First-principles data

Within r2SCAN, the (100) facet of RbNa2NiO2 in I4/mmm (slab thickness = 9.3 Å) is found to have an ionisation energy of 1.99 eV.
Lu substituting for Ba in Ba2BiTaO6 in C2/m (1 in 6) was studied in PET-OMAD-S (machine-learned potential), where its substitution energy equals 1.53 eV.